DFT results

Crystal; Space group; Functional; Calculated onset above band gap [eV]; Onset of direct absorption at 10 per μm [eV]; Direct absorption at 589 nm [per μm]; Efficiency of an ideal solar cell 0.5 μm thick by direct absorption [%]
Rb₂PbSnCl₆; P2₁/c; r2SCAN shifted to the HSE06 gap with spin–orbit coupling; 0.19; 3.07; 0.27; 17.7
BaPb₅S₆; C2/m; r2SCAN+rVV10 shifted to the HSE06 gap; 0.25; 2.30; 4.9; 24.4
Tl4CdI6; P4/mnc; r2SCAN shifted to the HSE06 gap with spin–orbit coupling; 0.55; 3.08; 0.00; 7.2
TlBaTeBr; R-3m; r2SCAN+rVV10 shifted to the HSE06 gap; 0.11; 2.93; 0.00; 12.7
Cs₄Zn₂PbSn; Amm2; r2SCAN shifted to the HSE06 gap; 0.09; 1.43; 43; 27.2
BaTa(PO₄)₂; C2/m; r2SCAN shifted to the HSE06 gap; 1.00; 3.14; 0.00; 4.9
TlScSnS₃; Cmcm; r2SCAN+rVV10 shifted to the HSE06 gap; 0.82; 1.91; 25; 11.6
LiIn₂S₃Br; R-3m; r2SCAN shifted to the HSE06 gap; 0.76; 4.01; 0.00; 1.5